DFT results

With RPBE, we obtain for Ni2B (space group I4/mcm) (remark: not checked against measurements) an electron-phonon coupling constant λ of 0.211, a transport electron-phonon coupling constant λ_tr (along a) of 0.213, a transport electron-phonon coupling constant λ_tr (along c) of 0.205 and a logarithmic average phonon energy ω_log of 26.1 meV. Calculations on a nearest-neighbor V_O–F_O pair in rutile tin(IV) oxide (space group P4_2/mnm) (lowest-energy configuration for each charge state) with r2SCAN (remark: not checked against measurements) yield a relaxation volume (charge +1, Fermi level at the valence band top) of 2.7 Å³, a relaxation volume (charge +1, Fermi level at the conduction band bottom) of 11.3 Å³, a slope of the formation energy with tensile biaxial strain in the (001) plane (charge +1, Fermi level at the valence band top) of -116 meV/% and a slope of the formation energy with tensile strain under uniaxial stress along [100] (charge +1, Fermi level at the valence band top) of -23 meV/%. With RPBE//r2SCAN+rVV10, we obtain for the reaction SiH4(g) → SiH3* + H* (dissociative adsorption) at the two atoms of one dimer (bare Si and bare Si) on clean Ge(001)-2×1 terminated by a monolayer of Si (in-plane supercell area 2.56 nm²) (remark: r2SCAN+rVV10 missed its lab check on barriers) an activation barrier (from the adsorbed state) of 0.26 eV, a transition-state energy (relative to the separated reactants) of 0.30 eV, a reverse barrier of 1.91 eV and an overall barrier (largest rise from any state to a later one) of 0.30 eV. Calculations on the reaction SiCl2N(C(CH3)(NCH(CH3)2))(CH(CH3)2)* → SiClN(C(CH3)(NCH(CH3)2))(CH(CH3)2)* + Cl* on Si-terminated CoSi2(111) with harmonic transition-state theory on r2SCAN+rVV10//rev-vdW-DF2 (remark: the same calculation in rev-vdW-DF2 missed its lab check on barriers) yield a log10 of the forward rate constant in s⁻¹ (200 °C) of 7.9, a log10 of the forward rate constant in s⁻¹ (300 °C) of 8.9, a log10 of the forward rate constant in s⁻¹ (400 °C) of 9.6 and a log10 of the backward rate constant in s⁻¹ (300 °C, per site at unit coverages) of 7.0. Calculations on a vacancy of In next to interstitial H in InGaZnO4 (space group P2/m) (Ga and Zn ordered in rows, charge -2, on the In site with 6 O at 2.15 to 2.21 Å) with r2SCAN (remark: such values missed their lab check, which had only other elements) yield an initial-state In 3d binding-energy shift from the perfect crystal (mean over 2 atoms 2.9 Å from the defect's centre) of -0.53 eV, an initial-state Zn 2p binding-energy shift from the perfect crystal (one atom 3.1 Å from the defect's centre) of -0.29 eV, an initial-state In 3d binding-energy shift from the perfect crystal (one atom 3.2 Å from the defect's centre) of -0.82 eV, an initial-state In 3d binding-energy shift from the perfect crystal (one atom 3.3 Å from the defect's centre) of -0.82 eV, an initial-state In 3d binding-energy shift from the perfect crystal (one atom 3.6 Å from the defect's centre) of -0.97 eV and an initial-state In 3d binding-energy shift from the perfect crystal (one atom 3.7 Å from the defect's centre) of -0.97 eV. With HSE06 on r2SCAN geometries, we obtain for an O atom (bonded to 4 In; 2.72 Å from the defect) at interstitial H (charge -1; as a hydroxyl; nearest metals Zn at 2.4 Å, In at 2.6 Å, In at 2.8 Å, In at 2.9 Å and In at 3.1 Å) in amorphous In-Ga-Zn oxide (In:Ga:Zn = 5:1:6) (remark: such values missed their lab check; a learned potential made the glass; metals trap two of the electrons, and in HSE06 such forms are almost never as stable as charge +1; includes a lasting rearrangement of the glass) a quadrupole coupling C_Q of ¹⁷O of 2.95 MHz. With transition-state theory on ωB97M-V//r2SCAN+rVV10, we obtain for the reaction O-H* + SiH2(NEt2)2 → O-SiH2(NEt2)* + HNEt2 (SiH2(NEt2)2 = bis(diethylamino)silane) at a full inhibitor layer of (dimethylamino)trimethylsilane (bound by SiMe3(NMe2) + H* → SiC3H9* + C2H7N; 0.7 per nm²) on methylated amorphous SiO2 (a model of SiOCH), with 2.8 Si-CH3 and 1.4 OH per nm² (1.45 nm² cell, gas at 10 Pa) (remark: not checked against measurements; a higher saddle may lie on the way; an unconfirmed saddle; one patch of a glass that a learned potential made; the by-product is still bonded; the slab may have a lower form; with estimated vibrations) a log10 of the net rate per site in s⁻¹, ignoring competing reactions (150 °C) of -6.9, a log10 of the net rate per site in s⁻¹, ignoring competing reactions (250 °C) of -6.2 and a log10 of the net rate per site in s⁻¹, ignoring competing reactions (350 °C) of -5.8. Calculations on the aq. reaction producing SiH2(NH2)(GeH3) + GeH4 from NH3 + SiH2(GeH3)2 (un-ionized molecules at 1 M in pure water, without explicit solvation) with LC-ωPBE-D3(BJ)/SMD//B3LYP-D4 (remark: checked against only a few measurements) yield a Gibbs energy of reaction at 25 °C of -14.1 kJ/mol. With DD-r2SCAN, we obtain for the Te_Si defect in diamond cubic elemental silicon (total magnetic moment 0 μB for q = +2 and 1 μB for q = +1) a mass-weighted displacement ΔQ between the charge states (+2/+1) of 0.42 amu^½ Å and a largest displacement of an atom between the charge states (+2/+1) of 0.03 Å. With ωB97M-V//ωB97X-D3(BJ), we obtain for the gas-phase electron-impact dissociative ionization e + SiBrI → SiI⁺ + Br + 2e (remark: not checked against measurements) a thermochemical threshold energy at 0 K of 10.70 eV. Calculations on the reaction O-H* + Ti(NMe2)4 → O-Ti(NMe2)3* + HNMe2 (first ligand exchange) on OH-terminated amorphous Ta2O5 (4.7 OH/nm²) (in-plane supercell area 1.27 nm²) with RPBE//r2SCAN+rVV10 (remark: r2SCAN+rVV10 missed its lab check on barriers; no saddle was found; one patch of a glass that a learned potential made; the barrier from the intact adsorbed state is unknown) yield an overall barrier (largest rise from any state to a later one, desorption included) of 0.00 eV. With CCSD(T)//ωB97X-D3(BJ), we obtain for the gas-phase dissociative electron attachment e⁻ + c-C2H4O → C2H3O (SMILES [CH]1CO1) + H⁻ (parent molecule: ethylene oxide) (remark: not checked against measurements) a thermochemical threshold energy at 0 K of 3.70 eV. Calculations on atomic hydrogen adsorbed on ruthenium (10-15) with oxygen preadsorbed at 13.3 atoms/nm² (slab cell with a surface area of 1.35 nm²) with rev-vdW-DF2 (remark: this method missed its lab check on clean surfaces; the layer rearranges into a higher form than its reference, and a lower one may exist; the search may have missed a lower arrangement of the layer) yield a formation energy (against H2(g)) of 0.29 eV and a change in adsorption energy from the clean surface (positive if weaker) of 0.94 eV. Calculations on a hydroxyl's O at an O vacancy holding two H (charge +2) in amorphous In-Ga-Zn-O (In:Ga:Zn = 10:1:1) with LAK ΔSCF on r2SCAN geometries (remark: a learned potential made the glass) yield a scatter (1σ) of the core-level O 1s binding-energy shift (over 4 sites) of 0.31 eV. Calculations on CH3C(CH2)OH on CsCl-type RuSi(110) terminated by both Ru and Si with rev-vdW-DF2 yield a shortest bond from adsorbate C to surface Ru of 2.35 Å, a longest C-C bond length within the adsorbate of 1.49 Å and a C-O bond length within the adsorbate of 1.34 Å. With harmonic transition-state theory on rev-vdW-DF2, we obtain for the surface reaction SiHCl_ads → SiH_ads + Cl_ads on NiSi(111), Ni/Si termination (remark: this method missed its lab check on barriers) a log10 of the forward rate constant in s⁻¹ (200 °C) of 9.5, a log10 of the forward rate constant in s⁻¹ (300 °C) of 10.0, a log10 of the forward rate constant in s⁻¹ (400 °C) of 10.3 and a log10 of the backward rate constant in s⁻¹ (300 °C, per site at unit coverages) of 2.0. With r2SCAN, we obtain for the In_Sc defect in scandium trialuminide (space group Pm-3m) a Bader charge of In of -0.43 e, a magnetic moment of In of 0.0 μB, a relaxation volume of 8.6 Å³ and a shortest In-Al distance of 2.90 Å. With ωB97M-V//ωB97X-D3(BJ), we obtain for the gas-phase dissociative electron attachment e⁻ + GeH2(iBu) → GeH(iBu) + H⁻ (remark: not checked against measurements) a thermochemical threshold energy at 0 K of 1.55 eV. With LDA, we obtain for P42/nmc-phase HfO2 with 6.25% La and 6.25% Gd cation substitution, compensated by vacancies on 3.12% of the O sites (fully relaxed Hf28La2Gd2O62 supercell, one special quasi-random structure) (remark: not checked against measurements; the tetragonal cell is distorted, and is tetragonal only on average) a shortest edge of the pseudocubic cell of 5.065 Å, a middle edge of the pseudocubic cell of 5.069 Å and a longest edge of the pseudocubic cell of 5.126 Å. Calculations on polar orthorhombic (Pca21) HfO2 with Gd on 6.25% of the cation sites and compensating vacancies on 1.56% of the O sites ((111) film at -3% biaxial strain, one quasi-random Hf30Gd2O63 cell, single domain, axis 1 the long one and 3 along the polarization as counted from fluorite) with r2SCAN+rVV10 (remark: not checked against measurements) yield an elastic constant C44 of 93 GPa, an elastic constant C55 of 90 GPa and an elastic constant C66 of 132 GPa. Calculations on solid-phase MoF6 (molecular crystal, space group Pnma, Z = 4) with rev-vdW-DF2 (remark: this method missed its lab check on differences between like compounds; probably too high, as the crystal has no thermal expansion or disorder; the volume may be wrong, to judge by measurements) yield a sublimation entropy at 298 K and 1 bar of 152 J/(mol K). Calculations on CH3CO(ads) → CH3(ads) + CO(ads) on W(110) with harmonic transition-state theory on rev-vdW-DF2 (remark: this method missed its lab check on barriers) yield a log10 of the forward rate constant in s⁻¹ (200 °C) of -1.8, a log10 of the forward rate constant in s⁻¹ (300 °C) of 0.9, a log10 of the forward rate constant in s⁻¹ (400 °C) of 2.8 and a log10 of the backward rate constant in s⁻¹ (300 °C, per site at unit coverages) of 0.4. Calculations on K3Au5In (space group Imma) (structure optimized with r2SCAN, axes chosen so that b > c > a) with LAK yield a ballistic conductance per area (across the (001) plane) of 0.156 ×10¹⁵ S/m², a ballistic conductance per area (across the (100) plane) of 0.236 ×10¹⁵ S/m², a ballistic conductance per area (across the (010) plane) of 0.160 ×10¹⁵ S/m², a ballistic conductance per area (across the (110) plane) of 0.236 ×10¹⁵ S/m², a ballistic conductance per area (across the (101) plane) of 0.211 ×10¹⁵ S/m² and a ballistic conductance per area (across the (011) plane) of 0.157 ×10¹⁵ S/m². With r2SCAN, we obtain for an O atom (neighbours Ga at 1.81 Å (which has 5 O), Ga at 1.81 Å (4 O), Ga at 2.28 Å (4 O); 4.45 Å from the defect) at an O vacancy holding one H (charge 0; as H on metal; the missing O was bonded to 3 Ga; nearest metals Ga at 1.8 Å, Ga at 1.9 Å, Ga at 2.3 Å, Ga at 2.9 Å and Ga at 3.3 Å) in a-Ga-Zn-O (cation ratio Ga:Zn = 5:1) (remark: a learned potential made the glass; this form is never the stable one in HSE06) a net s spin on the atom (in its PAW sphere) of 0.004 electrons and a net p spin on the atom (in its PAW sphere) of 0.040 electrons. Calculations on the transfer of one N(CH3)2 group from adsorbed Ti(N(CH3)2)3 to the Al-terminated Al3Ti(110) surface to leave adsorbed Ti(N(CH3)2)2 with rev-vdW-DF2 (remark: this method missed its lab check; the program warned about an electronic state) yield an activation barrier from the adsorbed reactant of 1.02 eV. With RPBE//r2SCAN+rVV10, we obtain for the reaction N-MoF5* + NH3 → N-MoF4(NH2)* + HF (co-reactant's ligand exchange; following N-H* + MoF6 → N-MoF5* + HF; the grafted Mo is bonded to one N of the surface; one surface proton has also moved) on β-Si3N4(0001) with 6.0 NH2 and 6.0 NH per nm² (1.50 nm² cell) (remark: not checked against measurements) an adsorption energy before reaction (negative if bound) of 0.04 eV, a reaction energy (from the separated reactants to the separated products) of 0.80 eV, a reaction energy (from the separated reactants to the separated products, at the best site found) of 0.88 eV, a reaction energy (from the separated reactants to the adsorbed products, before desorption) of 0.59 eV and a desorption energy of the gaseous product of 0.21 eV. Calculations on one Nb atom on free-standing pristine monolayer 1T-TiS2 with rev-vdW-DF2 on r2SCAN+rVV10 geometries (remark: the same calculation in r2SCAN+rVV10 missed its lab check; a lower state that displaces an atom of the sheet isn't counted) yield a binding energy (at its deepest site, against the free atom, positive if bound) of 6.84 eV. With r2SCAN+rVV10 with PBEsol's Born charges and ε∞, we obtain for rutile TiO2 with 1 Ti replaced by Mg and 1 oxygen vacancy in a supercell of 8 formula units (fully strained single-domain (110) epilayer on RuO2, lowest-energy configuration sampled, SG P1, axes as in ideal rutile, a ≤ b, at 0 K and constant strain) (remark: this method missed its lab check; for one orientation of the dopants; the cell is polar, so this may be a frozen ferroelectric's response; r2SCAN+rVV10 missed a lab check of how strain shifts anatase's soft mode; undoped rutile TiO2 comes out much too soft) a polarization induced by 1 MV/cm (normal to the film, in the softer sense) of 10.59 μC/cm² and an energy density stored at 1 MV/cm (normal to the film, in the softer sense) of 5.60 J/cm³. With r2SCAN+rVV10, we obtain for the band of the antisymmetric deformation of CH3 bonded to C (mixed with the antisymmetric deformation of CH3 bonded to O; 4 modes per cell) at the reacting site after the step O-H* + Hf(MeCp)2Me(OMe) → O-Hf(MeCp)2(OMe)* + CH4 on hydroxylated alpha-Al2O3 (0001) carrying 15.3 × 10¹⁴ bridging OH/cm² (1.4 nm² per periodic cell) (remark: not checked against measurements; the product may have lower forms) an infrared intensity (per cell, field normal to the surface) of 12 km/mol. Calculations on MoOF4/Mo(110) with rev-vdW-DF2 yield a shortest bond from adsorbate Mo to surface Mo of 2.60 Å, a shortest bond from adsorbate F to surface Mo of 2.11 Å, a shortest bond from adsorbate O to surface Mo of 2.05 Å, a longest Mo-F bond length within the adsorbate of 2.10 Å and a Mo-O bond length within the adsorbate of 2.13 Å. With B2GP-PLYP-D3(BJ)//ωB97X-D3(BJ), we obtain for F⁺ fragment ion production via e⁻ + SiFI3 → SiI3 + F⁺ + 2e⁻ in the gas phase (remark: not checked against measurements) a thermochemical threshold energy at 0 K of 23.41 eV. Calculations on the reaction SiHCl3(g) → SiHCl2* + Cl* (dissociative adsorption) at the two atoms of one dimer (bare Si and bare Si) on H-terminated Si0.75Ge0.25(001)-(2×1) apart from the reaction site, pseudomorphically strained to Si (−1.0%) (in-plane supercell area 2.36 nm²) with ωB97M-V//r2SCAN+rVV10 (remark: not checked against measurements; one random arrangement of the alloy) yield an adsorption energy before reaction (negative if bound) of -0.46 eV and a reaction energy (from the separated reactants to the product) of -2.54 eV.